Q: What does LAK on r²SCAN+rVV10 geometries give for Nb-doped 2H-MoS2 (P63/mmc) with 4.17% of Mo sites substituted (7.7×10²⁰ cm⁻³) (layered crystal in bulk form, neutral dopant superlattice, r2SCAN+rVV10 cell parameters of the undoped host, SOC excluded) (remark: the same calculation in HSE06 missed its lab check)?
A: The theoretical change in the band gap on doping (between the host-like band edges) is -0.047 eV.

Task: estimate the DFT-r2SCAN result for Si3Ge (P-4m2) with Sn on 0.694% of the Si sites (2.5×10²⁰ cm⁻³) (ordered alloy, periodic array of neutral dopants, site beside 2 Si and 2 Ge, at the undoped r2SCAN lattice, site symmetry mm2, no spin-orbit coupling) (remark: the same calculation in HSE06 missed its lab check; another form is close in energy, and other methods may prefer it).
Answer: theoretical change in the band gap on doping (between the host-like band edges) -0.012 eV

Q: What does TASK on r²SCAN geometries give for monoclinic Ga2O3 (β phase, C2/m) with a substitutional Si density of 9.5×10²⁰/cm³ (2.5% of the Ga lattice sites) (ordered array of neutral impurities, 4 nearest-neighbor O, pure host's r2SCAN lattice, spin-orbit coupling neglected) (remark: the same calculation in HSE06 missed its lab check)?
A: The theoretical change in the band gap on doping (between the host-like band edges) is -0.029 eV.

Q: What does HSE06 on r²SCAN geometries give for 4H-SiC (P63mc) with Al on 1.56% of the Si sites (7.6×10²⁰ cm⁻³) (periodic array of neutral dopants, site beside 4 C (hexagonal), at the undoped r2SCAN lattice, site symmetry 3m, no spin-orbit coupling) (remark: this method missed its lab check; another form is close in energy, and other methods may prefer it)?
A: The theoretical change in the band gap on doping (between the host-like band edges) is -0.068 eV.

Task: estimate the LAK on r²SCAN+rVV10 geometries result for 2H-WSe2 (P63/mmc) with 12.5% of the W atoms replaced by Nb (2.0×10²¹ cm⁻³) (layered crystal in bulk form, neutral dopant superlattice, r2SCAN+rVV10 cell parameters of the undoped host, SOC excluded) (remark: the same calculation in HSE06 missed its lab check).
Answer: theoretical change in the band gap on doping (between the host-like band edges) -0.096 eV

Q: What does LAK on r²SCAN geometries give for β-Ga2O3 (space group C2/m) doped with 3.2×10²¹ cm⁻³ Ta (8.33% substitution on the Ga sublattice) (ordered array of neutral impurities, 6 nearest-neighbor O, pure host's r2SCAN lattice, spin-orbit coupling neglected) (remark: the same calculation in HSE06 missed its lab check; dopant states pin the Fermi level, so the carrier count is an estimate)?
A: The theoretical change in the band gap on doping (between the host-like band edges) is 0.192 eV.

Q: What does DFT-r2SCAN give for Si-doped InAs (F-43m, 2.8×10²⁰ cm⁻³, 1.56% of In sites substituted) (ordered doping with neutral centers, lattice parameters constrained to undoped r2SCAN+rVV10 values, excluding spin-orbit coupling) (remark: the same calculation in HSE06 missed its lab check)?
A: The theoretical change in the band gap on doping (between the host-like band edges) is -0.043 eV.

Q: What does HSE06 on r²SCAN geometries give for F-43m 3C-SiC with P impurities filling 6.25% of the C sites (N_P = 3.0×10²¹ cm⁻³) (regularly spaced neutral dopants, constrained to the pristine r2SCAN cell, no SO coupling) (remark: this method missed its lab check)?
A: The theoretical change in the band gap on doping (between the host-like band edges) is -0.294 eV.

Task: estimate the HSE06 on r²SCAN geometries result for In2O3 (Ia-3) with Cl on 4.17% of the O sites (1.9×10²¹ cm⁻³) (periodic array of neutral dopants, at the undoped r2SCAN lattice, no spin-orbit coupling) (remark: this method missed its lab check).
Answer: theoretical change in the band gap on doping (between the host-like band edges) -0.124 eV

Task: estimate the LAK on r²SCAN geometries result for Si3Ge (P-4m2) with B on 4.17% of the Si sites (1.5×10²¹ cm⁻³) (ordered alloy, periodic array of neutral dopants, site beside 4 Si, at the undoped r2SCAN lattice, site symmetry -42m, no spin-orbit coupling) (remark: the same calculation in HSE06 missed its lab check; another form is close in energy, and other methods may prefer it).
Answer: theoretical change in the band gap on doping (between the host-like band edges) -0.097 eV

Task: estimate the HSE06 on r²SCAN geometries result for SnO2 (P42/mnm) with Ge on 4.17% of the Sn sites (1.1×10²¹ cm⁻³) (periodic array of neutral dopants, at the undoped r2SCAN lattice, no spin-orbit coupling) (remark: this method missed its lab check).
Answer: theoretical change in the band gap on doping (between the host-like band edges) -0.133 eV

Q: What does LAK on r²SCAN geometries give for F-43m InP with [Se_P] = 1.2×10²¹ cm⁻³ (6.25% of P sites) (ordered doping with neutral centers, lattice parameters constrained to undoped r2SCAN+rVV10 values, excluding spin-orbit coupling) (remark: the same calculation in HSE06 missed its lab check)?
A: The theoretical change in the band gap on doping (between the host-like band edges) is -0.039 eV.

Task: estimate the HSE06 on r²SCAN geometries result for the P63mc phase of GaN incorporating 2.7×10²¹ Be atoms per cm³ in place of 6.25% of its Ga atoms (regularly spaced neutral dopants, constrained to the pristine r2SCAN cell, no SO coupling) (remark: this method missed its lab check).
Answer: theoretical change in the band gap on doping (between the host-like band edges) -0.104 eV

Task: estimate the HSE06 on r²SCAN geometries result for Sn-doped InP (F-43m, 7.3×10²⁰ cm⁻³, 3.7% of In sites substituted) (ordered doping with neutral centers, lattice parameters constrained to undoped r2SCAN+rVV10 values, excluding spin-orbit coupling) (remark: this method missed its lab check).
Answer: theoretical change in the band gap on doping (between the host-like band edges) -0.186 eV

Task: estimate the LAK on r²SCAN geometries result for the P63mc phase of ZnO incorporating 1.2×10²¹ F atoms per cm³ in place of 2.78% of its O atoms (regularly spaced neutral dopants, constrained to the pristine r2SCAN cell, no SO coupling) (remark: the same calculation in HSE06 missed its lab check).
Answer: theoretical change in the band gap on doping (between the host-like band edges) -0.060 eV

Q: What does TASK on r²SCAN geometries give for the P63mc phase of ZnO incorporating 2.6×10²¹ Si atoms per cm³ in place of 6.25% of its Zn atoms (regularly spaced neutral dopants, constrained to the pristine r2SCAN cell, no SO coupling) (remark: the same calculation in HSE06 missed its lab check)?
A: The theoretical change in the band gap on doping (between the host-like band edges) is -0.433 eV.